{"formula": "InGaZnO4 in the amorphous state", "case": "O atom (bonded to 2 In and 1 Zn; 2.76 Å from the defect) at an O vacancy (charge 0; the missing O was bonded to 1 In, 1 Ga and 2 Zn; nearest metals Zn at 1.5 Å, Ga at 2.0 Å, Zn at 2.3 Å, In at 2.9 Å and Ga at 3.3 Å)", "xc": "r2SCAN meta-GGA", "remark": "such values missed their lab check; a learned potential made the glass; the sign means little, as η is near 1", "NQCC C_Q for ¹⁷O [MHz]": 4.00, "asymmetry parameter of the nuclear quadrupole interaction": 0.97}